Calculated properties

When a neutral Si vacancy (site 1 of 2) in WTi2Si2C5 [R3m] (40-atom cell, from the pure elements) is calculated with GGA-PBEsol, the formation enthalpy is 6.44 eV.

We ran MACE-MPA-0+D3(BJ) (machine-learned potential) on a neutral vacant S site (site 6 of 8) in HfTi2SnS8 [P3m1, trigonal] (36-site supercell, all Δμ = 0 relative to the elemental phases) and found that its formation enthalpy is 1.98 eV.

We ran HSE on neutral antisite Hg on the Se sublattice (site 2 of 2) in Hg3SeTe2 [P3m1, trigonal] (36-site supercell, all Δμ = 0 relative to the elemental phases) (remark: doubtful: it includes the strain energy of another functional's geometry) and found that its formation enthalpy is 1.76 eV.

When a neutral vacant Ca site in CaRuIrSi2 [I-4m2, tetragonal] (25-site supercell, all Δμ = 0 relative to the elemental phases) is calculated with PET-OMAD-S (machine-learned potential), the formation enthalpy is 3.56 eV.

When neutral antisite Cu on the Pd sublattice (site 1 of 3) in Pd3CuO6 [R3, rhombohedral] (40-site supercell, all Δμ = 0 relative to the elemental phases) is calculated with MACE-MPA-0 (machine-learned potential), the formation enthalpy is -0.31 eV.

When neutral antisite Cs on the Rb sublattice in CsRbHgTe [F-43m, cubic] (32-site supercell, all Δμ = 0 relative to the elemental phases) is calculated with SCAN+rVV10, the formation enthalpy is -0.09 eV.

We ran GGA-PBEsol on a neutral vacant N site (next to 6 Hf) in Hf6TiC5N2 [Cm, monoclinic] (42-site supercell, all Δμ = 0 relative to the elemental phases) and found that its formation enthalpy is 3.29 eV.

When neutral B in an interstitial position in Sc2Rh5P2 [P4/mmm, tetragonal] (36-site supercell, all Δμ = 0 relative to the elemental phases) is calculated with GGA-PBEsol (remark: doubtful), the formation enthalpy is 0.77 eV.

When a neutral vacant Al site (site 2 of 3) in Hf2CoAl8 [P4/mmm, tetragonal] (33-site supercell, all Δμ = 0 relative to the elemental phases) is calculated with GGA-PBEsol, the formation enthalpy is 1.55 eV.

We ran rVV10 on a neutral S vacancy (site 1 of 2) in TiMo3S2Te6 [P3m1] (36-atom cell, from the pure elements) (remark: doubtful: a reported test of magnetic order or of stability may not show what is said of it) and found that its formation enthalpy is 2.91 eV.

When neutral H in an interstitial position in Mg8Rh2Au [P-1, triclinic] (33-site supercell, all Δμ = 0 relative to the elemental phases) is calculated with r²SCAN, the formation enthalpy is -0.24 eV.

We ran MS1 on a neutral As-on-Cd antisite in Cs2SrCdAs2 [P-4m2] (48-atom cell, from the pure elements) (remark: doubtful: it includes the strain energy of another functional's geometry) and found that its formation enthalpy is 1.03 eV.

We ran HSE on a neutral vacant O site in BiSO [I4/mmm, tetragonal] (30-site supercell, all Δμ = 0 relative to the elemental phases) (remark: doubtful: it includes the strain energy of another functional's geometry) and found that its formation enthalpy is 3.36 eV.

We ran OFR2 on a neutral vacant Mo site (site 2 of 2) in WMo2SnS8 [P3m1, trigonal] (36-site supercell, all Δμ = 0 relative to the elemental phases) (remark: doubtful: it includes the strain energy of another functional's geometry) and found that its formation enthalpy is 5.46 eV.

We ran r2SCAN+rVV10 on a neutral Al vacancy in TiAlV2C4 [P-1] (32-atom cell, from the pure elements) and found that its formation enthalpy is 4.33 eV.

We ran GGA-PBEsol on a neutral Ru vacancy in La2Ru2GeSi [P4mm] (24-atom cell, from the pure elements) and found that its formation enthalpy is 1.90 eV.

When a neutral P-on-In antisite (site 2 of 5) in In5P2As3 [Cm] (30-atom cell, from the pure elements) is calculated with SCAN+rVV10 (remark: doubtful: it includes the strain energy of another functional's geometry), the formation enthalpy is 2.37 eV.

We ran optB88-vdW on neutral antisite Al on the Pt sublattice in Ca2PtAl3 [P63/mmc, hexagonal] (36-site supercell, all Δμ = 0 relative to the elemental phases) (remark: doubtful: it includes the strain energy of another functional's geometry) and found that its formation enthalpy is 2.15 eV.

When a neutral vacant Se site (4-fold site) in a sheet of HfSe3 (supercell of 32 atoms, under hafnium-rich conditions) is calculated with r2SCAN+SOC (remark: doubtful: it includes the strain energy of another functional's geometry), the formation enthalpy is 1.26 eV.

We ran MACE-MPA-0 (machine-learned potential) on neutral interstitial Pt in Ag3PtF7 [Cm, monoclinic] (33-site supercell, all Δμ = 0 relative to the elemental phases) and found that its formation enthalpy is 1.95 eV.

When neutral O in an interstitial position in ordered Zr1.25Ti0.75N [Pmm2, orthorhombic] (36-site supercell, all Δμ = 0 relative to the elemental phases) is calculated with MACE-MPA-0 (machine-learned potential), the formation enthalpy is -4.75 eV.

We ran r2SCAN+rVV10 on a neutral As vacancy in Hf6PdAs2 [P31m] (27-atom cell, from the pure elements) and found that its formation enthalpy is 5.04 eV.

When a neutral vacant Te site in KScSeTe [R3m, rhombohedral] (28-site supercell, all Δμ = 0 relative to the elemental phases) is calculated with SevenNet-l3i5 (machine-learned potential), the formation enthalpy is 2.07 eV.

When a neutral vacant Zn site (site 3 of 7) in Zn7S4Te3 [R3m, rhombohedral] (42-site supercell, all Δμ = 0 relative to the elemental phases) is calculated with r2SCAN+rVV10, the formation enthalpy is 3.85 eV.

We ran SevenNet-l3i5 (machine-learned potential) on a neutral vacant C site in ScTi2InC [P4/mmm, tetragonal] (30-site supercell, all Δμ = 0 relative to the elemental phases) and found that its formation enthalpy is 2.29 eV.

When a neutral O vacancy (site 3 of 3) in Ni2P2O7 [C2/m] (33-atom cell, from the pure elements) is calculated with r²SCAN (remark: not the ground state), the formation enthalpy is 4.32 eV.

We ran HSE on a neutral vacant N site (3-fold site) in SrN6 [Fddd, orthorhombic] (supercell of 56 atoms, under nitrogen-rich conditions) and found that its formation enthalpy is 0.47 eV.

When a neutral vacant Au site in Au3InSnBi [R3, rhombohedral] (24-site supercell, all Δμ = 0 relative to the elemental phases) is calculated with GGA-PBEsol, the formation enthalpy is 0.45 eV.

When a neutral Cu vacancy in CaPt3Cu2 [P6/mmm] (36-atom cell, from the pure elements) is calculated with GGA-PBEsol, the formation enthalpy is 1.09 eV.

We ran PET-OMat-S (machine-learned potential) on a neutral Ga vacancy in CsGaBr4 [Pnma] (24-atom cell, from the pure elements) and found that its formation enthalpy is 4.83 eV.

We ran GGA-PBEsol on neutral antisite P on the Al sublattice (site 2 of 3) in In3Al3PSb5 [P3m1, trigonal] (36-site supercell, all Δμ = 0 relative to the elemental phases) and found that its formation enthalpy is 1.61 eV.

We ran r²SCAN on a neutral vacant Ga site (site 1 of 2) in Ga2AlB2As5 [R3m, rhombohedral] (30-site supercell, all Δμ = 0 relative to the elemental phases) and found that its formation enthalpy is 2.39 eV.